Hf5 Ir4 Mo1 [P4/mmm] by SevenNet-l3i5 (machine-learned potential) → bulk modulus 177 GPa
B3 In1 N2 P2 [Pm] by PET-MAD-S 1.6 (machine-learned potential) → bulk modulus 40 GPa